Q: What does r2SCAN molecular dynamics give for one impact of a neutral 50 eV Ar atom on Cl-passivated 2×1 Si(100) surface with each dimer atom capped by a single Cl (incident at 30° from the normal, on a line that passes 1.19 Å from Cl 1.9 Å above the top and 1.03 Å from Si 1.2 Å below the top, slab at 0 K) (remark: one trajectory, not a mean)?
A: The max. Ar depth relative to the highest host atom (positive below, negative above) is -0.99 Å, the projectile–Cl d_min over the whole run is 1.63 Å, the projectile–Si d_min over the whole run is 1.86 Å, the max. recoil KE of any Si slab atom is 2.74 eV and the max. recoil KE of any Cl slab atom is 19.43 eV.